With ωB97M-V//ωB97X-D3(BJ), we obtain for neutral loss of SiH3 on electron ionization of gaseous Se(SiH3)2 (products: Se(SiH3)⁺ + SiH3 + 2 e⁻) (remark: not checked against measurements) a 0 K thermochemical threshold energy of 12.34 eV. Calculations on gaseous Ni(EtCp)2 (name: bis(ethylcyclopentadienyl)nickel) with ωB97M-V//ωB97X-D3(BJ) yield a multiplicity of the most stable spin state of 3.